DFT results

## CoAu3Al6 (P3m1), Cd substituting for Au (next to 7 Al), 1 in 12
GGA-PBEsol results
density of states within about 0.4 eV of the Fermi energy: 0.262 states/eV per atom

## ordered Ta0.5Nb0.5Ru3 (P4/mmm)
revTPSS results
density of states within about 0.4 eV of the Fermi energy: 1.110 states/eV per atom

## Mg2Rh3In (P4/mmm), Sn_{In}, 1 in 4
WC results
density of states within about 0.4 eV of the Fermi energy: 0.461 states/eV per atom

## Ru2RhCo3Al6 (Pm), neutral Al_{Ru} (site 1 of 2), 36-atom cell
GGA-PBEsol results
density of states within about 0.4 eV of the Fermi energy: 0.340 states/eV per atom

## Sn5Ge2Si5 (P3m1), P substituting for Si (site 5 of 5), 1 in 15
SCAN+rVV10 results
density of states within about 0.4 eV of the Fermi energy: 0.126 states/eV per atom

## TiV3Mo8 (P-4m2)
vdW-DF results
density of states within about 0.4 eV of the Fermi energy: 1.149 states/eV per atom
spin polarisation near the Fermi level: 17.01 %
largest local spin magnetic moment μ_spin: 1.122 Bohr magnetons

## Cu2Al5 (R-3m), neutral Al-on-Cu antisite, 49-atom cell
GGA-PBEsol results
density of states within about 0.4 eV of the Fermi energy: 0.353 states/eV per atom

## C40 TiSi2, Ta_{Ti}, 16.7% Ta
r²SCAN results
density of states within about 0.4 eV of the Fermi energy: 0.338 states/eV per atom